Simulation summary

GeSSe, freestanding sheet, using the SnSSe cell parameters by DFT (r2SCAN) (remark: doubtful) => CBM depth below vacuum 6.27 eV
MoS2, freestanding sheet, uniaxial strain of +3% parallel to the shortest primitive vector by revPBE => CBM depth below vacuum 4.43 eV
MoS4W, freestanding sheet by DFT (r2SCAN) => CBM depth below vacuum 5.93 eV
In3Al2GaSe6, sheet, +1.5% uniaxial strain along a shortest lattice vector by DFT (LDA) (remark: doubtful) => CBM depth below vacuum 4.84 eV
MoO6W, freestanding sheet, +3% in-plane biaxial strain by HSE06@PBE (remark: doubtful) => CBM depth below vacuum 6.53 eV
PtS6Sn2, freestanding sheet by DFT (LDA) => CBM depth below vacuum 5.11 eV
OSn, freestanding sheet, uniaxially strained in-plane by +1%, normal to a shortest lattice vector by WC => CBM depth below vacuum 3.02 eV
Br2CuLi, freestanding sheet, uniaxially strained in-plane by +0.5%, normal to a shortest lattice vector by DFT (LDA) (remark: doubtful: the reference from which the result counts may be unsound) => CBM depth below vacuum 3.20 eV
Ga2SeTe, freestanding sheet by hybrid DFT (HSE06) (remark: doubtful) => CBM depth below vacuum 3.75 eV
PtSSe, freestanding sheet, +1% in-plane biaxial strain by PW91 (remark: doubtful) => CBM depth below vacuum 4.90 eV
BiInNb2S4Se4, freestanding sheet by DFT (r2SCAN) (remark: doubtful) => CBM depth below vacuum 5.33 eV
Pt2SSe3, sheet, +2% biaxial strain in its plane by DFT (r2SCAN) (remark: doubtful) => CBM depth below vacuum 4.41 eV
Cl2IPSb2, freestanding sheet by revPBE+D3(BJ) => CBM depth below vacuum 3.84 eV
BiSbSe3, freestanding sheet by DFT (LDA) (remark: doubtful) => CBM depth below vacuum 5.26 eV
MoTe4W, freestanding sheet by r2SCAN+rVV10 => CBM depth below vacuum 3.80 eV
PbO, sheet, -3% uniaxial strain in its plane, at right angles to a shortest lattice vector by DFT (PBEsol) => CBM depth below vacuum 2.04 eV
MoSeTe, freestanding sheet by DFT (LDA) (remark: doubtful) => CBM depth below vacuum 3.64 eV
GaN, freestanding sheet by DFT (PBE) => CBM depth below vacuum 3.13 eV
In2TeSe, sheet, +2% uniaxial strain in its plane, at right angles to a shortest lattice vector, other dimensions held by hybrid DFT (HSE06) (remark: doubtful) => CBM depth below vacuum 3.97 eV
MoSe2, freestanding sheet, +1% in-plane biaxial strain by revPBE => CBM depth below vacuum 3.98 eV
Mo3S5Te, freestanding sheet by BLYP (remark: doubtful) => CBM depth below vacuum 4.67 eV
Se3TeZr2, freestanding sheet by DFT (PBE) => CBM depth below vacuum 5.35 eV
Cd2Cl6Zn, freestanding sheet, +2.4% in-plane biaxial strain by hybrid DFT (HSE06) => CBM depth below vacuum 3.09 eV
CdCl6Ge, freestanding sheet by DFT (LDA) => CBM depth below vacuum 5.10 eV
S6Ti2Zr, freestanding sheet by DFT (PBEsol) => CBM depth below vacuum 5.69 eV
Hf2S2SeTe, freestanding sheet, +2.4% in-plane biaxial strain by DFT (PBE) => CBM depth below vacuum 4.76 eV
S3SeW2, freestanding sheet by DFT (PBEsol) (remark: doubtful) => CBM depth below vacuum 3.53 eV
SnSb2Te4, sheet, +6% uniaxial strain in its plane, at right angles to a shortest lattice vector by DFT (PBEsol) => CBM depth below vacuum 4.79 eV
Mo2SSe3, freestanding sheet, +0.8% in-plane biaxial strain by optB86b-vdW (remark: doubtful) => CBM depth below vacuum 4.47 eV
BiSbSe2Te, freestanding sheet, +2.25% in-plane biaxial strain by rSCAN => CBM depth below vacuum 4.98 eV
MoSSe, sheet by DFT (PBEsol) => CBM depth below vacuum 4.00 eV
ClOY, freestanding sheet, using the BiOCl cell parameters by DFT (r2SCAN) => CBM depth below vacuum 2.07 eV